{"formula": "tantalum trisulfide (TaS3)", "sg": "P21/m", "xc": "r2SCAN+rVV10", "interlayer slip barrier per unit area [meV/Å^2]": 3.21, "sliding energy barrier (higher value if there are two interlayer gaps) [meV/Å^2]": 3.21}
{"formula": "Nb2PdSe6", "sg": "Cc", "xc": "r2SCAN+rVV10", "interlayer slip barrier per unit area [meV/Å^2]": 0.77, "sliding energy barrier (higher value if there are two interlayer gaps) [meV/Å^2]": 0.77}